DFT results

formula & space group & theory & remark & static permittivity \\
\hline
12R-Ba₄CeMn₃O₁₂ & - & r²SCAN+U and HSE06 & - & 23.3 \\
AgC₄N₃ & Ima2 & r²SCAN and r²SCAN+rVV10 & - & 5.8 \\
6H-perovskite Ba₃CaRu₂O₉ & - & r²SCAN and HSE06 & has imaginary modes & 24.0 \\
yavapaiite-type BaHf(PO₄)₂ & - & r2SCAN & - & 12.3 \\
Ag2MnSnS4 & Pmn21 & r²SCAN and PBEsol+U & - & 10.0 \\
Zn₂Ge₂As₃P & C2 & r2SCAN & - & 14.2 \\
Ba₆ZrO₈ & Fm-3m & r2SCAN & - & 23.8 \\
orthorhombic Sr₂Si & - & r2SCAN & - & 25.0 \\
Ag₂MgP₂S₆ & C2/c & r²SCAN and r²SCAN+rVV10 & - & 10.4 \\
Ca3Ta2O8 & I41/a & r2SCAN & - & 18.2 \\
RbSnIO₆ & P6₃22 & r2SCAN & - & 6.5 \\
BaCuSF & P4/nmm & r2SCAN & - & 13.4 \\